Be1 Li2 Si1 Te4 (space group P1), +3% biaxial strain in the (001) plane by HSE → calculated Eg (direct) 1.374 eV
B1 Se1 (space group R-3m), at 3 GPa by HSE06+D3 → mean atomic volume 15 Å^3/atom